{"formula": "MgAg2GeS4", "sg": "P-42m", "xc": "LDA", "electron effective mass m* [m_0]": 0.28}
{"formula": "InCu3S2", "sg": "C2/m", "xc": "PBEsol", "lowest Γ-point phonon frequency excluding acoustic modes (imaginary reported as negative) [1/cm]": 13.64}
{"formula": "NbRhCo4", "sg": "F-43m", "xc": "PET-OMat-S (machine-learned potential)", "isotropic Poisson ratio (VRH)": 0.310, "polycrystalline longitudinal sound velocity [km s⁻¹]": 5.681, "S-wave velocity of the polycrystalline material [km s⁻¹]": 2.978, "elastic Debye temperature θD [K]": 428.2}
{"formula": "zinc-blende ZnS", "sg": "F-43m", "case": "+1% uniaxial strain along [001]", "xc": "r²SCAN+D4", "computed lowest direct bandgap [eV]": 2.726, "lab value": "unstrained ZnS (zincblende, F-43m): band gap 3.68 eV (300 K)"}
{"formula": "Pb5CdSe3Te3", "sg": "P3m1", "xc": "PBEsol", "C13 [GPa]": 40.47, "C33 [GPa]": 70.63, "C44 [GPa]": 32.70, "isotropic Poisson ratio (VRH)": 0.313, "polycrystalline longitudinal sound velocity [km s⁻¹]": 3.116, "S-wave velocity of the polycrystalline material [km s⁻¹]": 1.624}
{"formula": "L12 ZrPt3", "sg": "Pm-3m", "xc": "PBEsol", "electron-phonon coupling constant λ": 0.061, "electron mean free path at 300 K [nm]": 99.81}
{"formula": "CaSc2ZrO6", "sg": "R3", "case": "+1.2% shear strain between [11-20] and [0001]", "xc": "rigid-ion Morse (force field)", "E_strain [meV atom⁻¹]": 0.504, "stress in shear [GPa]": 1.066}
{"formula": "Hf4AlPb", "sg": "I422", "xc": "optB88-vdW", "cell volume per atom [Å³/atom]": 21.7}
{"formula": "GeBi2Te4", "sg": "R-3m", "case": "-3.6% uniaxial strain along [1-100]", "xc": "HSE06", "computed lowest direct bandgap [eV]": 0.984, "lab value": "unstrained GeBi2Te4 (R-3m): band gap 0.2 eV (0 K)"}
{"formula": "Ag2Sc2S3Se", "sg": "C2", "case": "-1% biaxial strain in the (001) plane", "xc": "mBEEF", "computed VBM–CBM gap [eV]": 2.08}
{"formula": "PdAu2Zn", "sg": "I-4m2", "xc": "PBEsol", "ρ0λ averaged over transport directions [10⁻¹⁶ Ω m²]": 10.94, "basal-plane ρλ [10⁻¹⁶ Ω m²]": 14.56, "ρ0λ along c [10⁻¹⁶ Ω m²]": 7.305, "isotropic Poisson ratio (VRH)": 0.421}
{"formula": "HfSn2", "sg": "I4/mmm", "case": "on the lattice of NbSn2", "xc": "LDA", "mean density of states in a window of roughly ±0.2 eV centred on EF [states/eV per atom]": 0.842, "average electron speed at the Fermi level [10⁵ m/s]": 5.045}